First-principles data

crystal & space group & case & method & remark & result \\
\hline
Ca2NbO4 & Pbam, No. 55 & (121) slab & r²SCAN & may be polar & E_surf 1.02 J m-2 \\
Li2W2O7 & P-1, No. 2 & - & HSE06, of the electrons alone, at long wavelengths & - & n_max − n_min 0.185; refraction index 1.815 \\